Calculated properties

Crystal, Symmetry, Case, Functional, Surface energy [J/m2]
orthorhombic CsAuTe, Pmma, "(001) surface plane, 7.3 Å film", PET-OMat-S (machine-learned potential), 0.05